Within PBE+D3(BJ), Mo4S4SeTe3 (Pm) (+1% biaxial strain in the (001) plane) is found to have a volume of 20.9 Å³/atom.